Task: estimate the HSE06 on r2SCAN+rVV10 geometries result for Pca2₁ Hf0.5Zr0.5O2 (epitaxially strained to the (101) plane of the polar phase at 0% biaxial strain, in its own lowest-energy orientation, single Hf16Zr16O64 SQS) (remark: not checked against measurements).
Answer: film energy relative to the polar orthorhombic phase (Pca2_1) film 0.0 meV per formula unit

Q: What does HSE06 on r2SCAN+rVV10 geometries give for Hf0.5Zr0.5O2 in the tetragonal P42/nmc phase with 12.5% titanium substitution on the cation sublattice (epitaxially strained to the (001) plane of the polar phase at -2% biaxial strain, in its own lowest-energy orientation, single Hf14Zr14Ti4O64 SQS) (remark: the same calculation in r2SCAN+rVV10 missed its lab check; the tetragonal cell is distorted, and is tetragonal only on average)?
A: The film energy relative to the polar orthorhombic phase (Pca2_1) film is -8.2 meV per formula unit.

Q: What does r2SCAN+rVV10 give for monoclinic (P21/c) ZrO2 with Ca on 6.25% of the cation sites and compensating vacancies on 3.12% of the O sites (clamped to the polar phase's (001) plane at +2% biaxial strain, in its own lowest orientation, one quasi-random Zr30Ca2O62 cell) (remark: not checked against measurements; the polar phase is strongly distorted)?
A: The film energy relative to the polar orthorhombic phase (Pca2_1) film is -50.8 meV per formula unit.

Q: What does r2SCAN+rVV10 give for polar orthorhombic (Pca21) Hf0.5Zr0.5O2 with Ba on 3.12% of the cation sites and compensating vacancies on 1.56% of the O sites (clamped to the polar phase's (111) plane at -3% biaxial strain, in its own lowest orientation, one quasi-random Zr16Hf15BaO63 cell) (remark: not checked against measurements)?
A: The film energy relative to the polar orthorhombic phase (Pca2_1) film is 0.0 meV per formula unit.

Task: estimate the r2SCAN+rVV10 result for vacancy-compensated Y-doped HfO2 in the antipolar Pbca structure, 6.25% Y on cation sites, 1.56% V_O on O sites (epitaxially strained to the (001) plane of the polar phase at -3% biaxial strain, in its own lowest-energy orientation, single Hf30Y2O63 SQS) (remark: not checked against measurements).
Answer: film energy relative to the polar orthorhombic phase (Pca2_1) film -85.3 meV per formula unit

Task: estimate the DFT (PBEsol) result for the P21/c monoclinic phase of Hf0.5Zr0.5O2 with N dopants at 3.12% of anion sites and charge-neutralizing O vacancies at 1.56% of sites (epitaxially strained to the (001) plane of the polar phase at 0% biaxial strain, in its own lowest-energy orientation, single Hf16Zr16O61N2 SQS) (remark: not checked against measurements).
Answer: film energy relative to the polar orthorhombic phase (Pca2_1) film -57.1 meV per formula unit

Q: What does DFT-LDA give for Pca2₁ HfO2 with 6.25% La on cation sites, compensated by vacancies on 1.56% of O sites (epitaxially strained to the (001) plane of the polar phase at +2% biaxial strain, in its own lowest-energy orientation, single Hf30La2O63 SQS) (remark: not checked against measurements)?
A: The film energy relative to the polar orthorhombic phase (Pca2_1) film is -14.8 meV per formula unit.

Q: What does r2SCAN+rVV10 give for P42/nmc tetragonal HfO2, Ca on 6.25% of cation sites, compensating O vacancies on 3.12% of O sites (epitaxially strained to the (001) plane of the polar phase at -2% biaxial strain, in its own lowest-energy orientation, single Hf30Ca2O62 SQS) (remark: this method missed its lab check; the tetragonal cell is distorted, and is tetragonal only on average)?
A: The film energy relative to the polar orthorhombic phase (Pca2_1) film is -7.4 meV per formula unit.

Task: estimate the DFT-LDA result for polar orthorhombic (Pca21) HfO2 with La on 12.5% of the cation sites and compensating vacancies on 3.12% of the O sites (clamped to the polar phase's (001) plane at +2% biaxial strain, in its own lowest orientation, one quasi-random Hf28La4O62 cell) (remark: not checked against measurements; the polar phase is strongly distorted).
Answer: film energy relative to the polar orthorhombic phase (Pca2_1) film -13.0 meV per formula unit

Task: estimate the r2SCAN+rVV10 result for polar Pca2₁ HfO2 with anion-site N at 3.12% and charge-compensating O vacancies at 1.56% of the O sites (lattice-matched to the (001) plane of the polar phase at -2% biaxial strain, in its own lowest-energy orientation, Hf32O61N2 supercell) (remark: not checked against measurements).
Answer: film energy relative to the polar orthorhombic phase (Pca2_1) film -27.4 meV per formula unit

Q: What does HSE06 on r2SCAN+rVV10 geometries give for P42/nmc tetragonal HfO2, Y on 12.5% of cation sites, compensating O vacancies on 3.12% of O sites (epitaxially strained to the (111) plane of the polar phase at 0% biaxial strain, in its own lowest-energy orientation, single Hf28Y4O62 SQS) (remark: the same calculation in r2SCAN+rVV10 missed its lab check; the tetragonal cell is distorted, and is tetragonal only on average)?
A: The film energy relative to the polar orthorhombic phase (Pca2_1) film is -4.6 meV per formula unit.

Q: What does DFT-LDA give for vacancy-compensated Zn-doped Hf0.5Zr0.5O2 in the antipolar Pbca structure, 3.12% Zn on cation sites, 1.56% V_O on O sites (epitaxially strained to the (001) plane of the polar phase at 0% biaxial strain, in its own lowest-energy orientation, single Zr16Hf15ZnO63 SQS) (remark: not checked against measurements)?
A: The film energy relative to the polar orthorhombic phase (Pca2_1) film is -10.0 meV per formula unit.

Q: What does DFT-LDA give for vacancy-compensated Sr-doped Hf0.5Zr0.5O2 in the antipolar Pbca structure, 6.25% Sr on cation sites, 3.12% V_O on O sites (epitaxially strained to the (001) plane of the polar phase at 0% biaxial strain, in its own lowest-energy orientation, single Hf15Zr15Sr2O62 SQS) (remark: not checked against measurements)?
A: The film energy relative to the polar orthorhombic phase (Pca2_1) film is -19.3 meV per formula unit.

Q: What does DFT (PBEsol) give for antipolar orthorhombic (Pbca) ZrO2 with uncompensated vacancies on 3.12% of the O sites (clamped to the polar phase's (111) plane at 0% biaxial strain, in its own lowest orientation, Zr32O62 cell) (remark: not checked against measurements)?
A: The film energy relative to the polar orthorhombic phase (Pca2_1) film is -13.4 meV per formula unit.

Task: estimate the r2SCAN meta-GGA result for Pca2₁ Hf0.5Zr0.5O2 with 6.25% Ba on cation sites, compensated by vacancies on 3.12% of O sites (epitaxially strained to the (111) plane of the polar phase at +2% biaxial strain, in its own lowest-energy orientation, single Hf15Zr15Ba2O62 SQS) (remark: not checked against measurements; the polar phase is strongly distorted; the best-oriented polar phase is strongly distorted).
Answer: film energy relative to the polar orthorhombic phase (Pca2_1) film 0.0 meV per formula unit

Task: estimate the DFT-LDA result for vacancy-compensated Gd-doped HfO2 in the antipolar Pbca structure, 12.5% Gd on cation sites, 3.12% V_O on O sites (epitaxially strained to the (001) plane of the polar phase at -2% biaxial strain, in its own lowest-energy orientation, single Hf28Gd4O62 SQS) (remark: not checked against measurements).
Answer: film energy relative to the polar orthorhombic phase (Pca2_1) film -33.2 meV per formula unit

Q: What does r2SCAN+rVV10 give for vacancy-compensated Gd-doped HfO2 in the antipolar Pbca structure, 6.25% Gd on cation sites, 1.56% V_O on O sites (epitaxially strained to the (111) plane of the polar phase at -3% biaxial strain, in its own lowest-energy orientation, single Hf30Gd2O63 SQS) (remark: not checked against measurements)?
A: The film energy relative to the polar orthorhombic phase (Pca2_1) film is -17.0 meV per formula unit.

Task: estimate the DFT-LDA result for tetragonal (P42/nmc) ZrO2 with N on 3.12% of the anion sites and compensating vacancies on 1.56% of the O sites (clamped to the polar phase's (001) plane at 0% biaxial strain, in its own lowest orientation, Zr32O61N2 cell) (remark: the same calculation in r2SCAN+rVV10 missed its lab check).
Answer: film energy relative to the polar orthorhombic phase (Pca2_1) film 9.1 meV per formula unit

Q: What does HSE06 on r2SCAN+rVV10 geometries give for vacancy-compensated Y-doped Hf0.5Zr0.5O2 in the antipolar Pbca structure, 12.5% Y on cation sites, 3.12% V_O on O sites (epitaxially strained to the (001) plane of the polar phase at 0% biaxial strain, in its own lowest-energy orientation, single Hf14Zr14Y4O62 SQS) (remark: not checked against measurements)?
A: The film energy relative to the polar orthorhombic phase (Pca2_1) film is 1.2 meV per formula unit.

Q: What does DFT (PBEsol) give for P42/nmc tetragonal ZrO2, Ga on 12.5% of cation sites, compensating O vacancies on 3.12% of O sites (epitaxially strained to the (001) plane of the polar phase at 0% biaxial strain, in its own lowest-energy orientation, single Zr28Ga4O62 SQS) (remark: the same calculation in r2SCAN+rVV10 missed its lab check; the polar phase is strongly distorted; the tetragonal cell is distorted, and is tetragonal only on average)?
A: The film energy relative to the polar orthorhombic phase (Pca2_1) film is -20.5 meV per formula unit.

Q: What does HSE06 on r2SCAN+rVV10 geometries give for Pca2₁ Hf0.5Zr0.5O2 with 12.5% La on cation sites, compensated by vacancies on 3.12% of O sites (epitaxially strained to the (001) plane of the polar phase at 0% biaxial strain, in its own lowest-energy orientation, single Hf14Zr14La4O62 SQS) (remark: not checked against measurements)?
A: The film energy relative to the polar orthorhombic phase (Pca2_1) film is 0.0 meV per formula unit.

Q: What does DFT-LDA give for Pca2₁ ZrO2 with 6.25% Er on cation sites, compensated by vacancies on 1.56% of O sites (epitaxially strained to the (001) plane of the polar phase at -2% biaxial strain, in its own lowest-energy orientation, single Zr30Er2O63 SQS) (remark: not checked against measurements)?
A: The film energy relative to the polar orthorhombic phase (Pca2_1) film is -25.3 meV per formula unit.

Q: What does DFT-LDA give for polar orthorhombic (Pca21) ZrO2 with Lu on 6.25% of the cation sites and compensating vacancies on 1.56% of the O sites (clamped to the polar phase's (111) plane at +2% biaxial strain, in its own lowest orientation, one quasi-random Zr30Lu2O63 cell) (remark: not checked against measurements)?
A: The film energy relative to the polar orthorhombic phase (Pca2_1) film is 0.0 meV per formula unit.

Q: What does r2SCAN+rVV10 give for vacancy-compensated Lu-doped HfO2 in the antipolar Pbca structure, 6.25% Lu on cation sites, 1.56% V_O on O sites (epitaxially strained to the (001) plane of the polar phase at -2% biaxial strain, in its own lowest-energy orientation, single Hf30Lu2O63 SQS) (remark: not checked against measurements)?
A: The film energy relative to the polar orthorhombic phase (Pca2_1) film is -47.0 meV per formula unit.

Q: What does r2SCAN+rVV10 give for polar orthorhombic (Pca21) HfO2 with Nd on 6.25% of the cation sites and compensating vacancies on 1.56% of the O sites (clamped to the polar phase's (111) plane at 0% biaxial strain, in its own lowest orientation, one quasi-random Hf30Nd2O63 cell) (remark: not checked against measurements)?
A: The film energy relative to the polar orthorhombic phase (Pca2_1) film is 0.0 meV per formula unit.

Task: estimate the r2SCAN meta-GGA result for tin-doped HfO2, monoclinic P21/c polymorph, 6.25% cation-site doping (epitaxially strained to the (111) plane of the polar phase at +2% biaxial strain, in its own lowest-energy orientation, single Hf30Sn2O64 SQS) (remark: not checked against measurements).
Answer: film energy relative to the polar orthorhombic phase (Pca2_1) film -11.1 meV per formula unit

Task: estimate the r2SCAN meta-GGA result for tetragonal (P42/nmc) ZrO2 with Sc on 12.5% of the cation sites and compensating vacancies on 3.12% of the O sites (clamped to the polar phase's (111) plane at 0% biaxial strain, in its own lowest orientation, one quasi-random Zr28Sc4O62 cell) (remark: the same calculation in r2SCAN+rVV10 missed its lab check; the polar phase is strongly distorted).
Answer: film energy relative to the polar orthorhombic phase (Pca2_1) film -3.6 meV per formula unit

Q: What does r2SCAN+rVV10 give for P42/nmc-phase ZrO2 with 1.56% O-site vacancies left uncompensated (lattice-matched to the (111) plane of the polar phase at 0% biaxial strain, in its own lowest-energy orientation, Zr32O63 supercell) (remark: this method missed its lab check)?
A: The film energy relative to the polar orthorhombic phase (Pca2_1) film is 24.8 meV per formula unit.

Q: What does DFT (PBEsol) give for P42/nmc tetragonal ZrO2, La on 6.25% of cation sites, compensating O vacancies on 1.56% of O sites (epitaxially strained to the (111) plane of the polar phase at 0% biaxial strain, in its own lowest-energy orientation, single Zr30La2O63 SQS) (remark: the same calculation in r2SCAN+rVV10 missed its lab check)?
A: The film energy relative to the polar orthorhombic phase (Pca2_1) film is 0.9 meV per formula unit.

Task: estimate the r2SCAN meta-GGA result for monoclinic (P21/c) HfO2 with Ti on 12.5% of the cation sites (clamped to the polar phase's (111) plane at 0% biaxial strain, in its own lowest orientation, one quasi-random Hf28Ti4O64 cell) (remark: not checked against measurements; the monoclinic phase is strongly distorted).
Answer: film energy relative to the polar orthorhombic phase (Pca2_1) film -2.2 meV per formula unit

Task: estimate the DFT-LDA result for Ce-substituted Pbca HfO2 (antipolar orthorhombic), Ce/(all cations) = 6.25% (epitaxially strained to the (001) plane of the polar phase at +3% biaxial strain, in its own lowest-energy orientation, single Hf30Ce2O64 SQS) (remark: not checked against measurements).
Answer: film energy relative to the polar orthorhombic phase (Pca2_1) film -27.3 meV per formula unit

Task: estimate the r2SCAN+rVV10 result for antipolar orthorhombic (Pbca) Hf0.5Zr0.5O2 with Lu on 6.25% of the cation sites and compensating vacancies on 1.56% of the O sites (clamped to the polar phase's (001) plane at -2% biaxial strain, in its own lowest orientation, one quasi-random Hf15Zr15Lu2O63 cell) (remark: not checked against measurements).
Answer: film energy relative to the polar orthorhombic phase (Pca2_1) film -45.0 meV per formula unit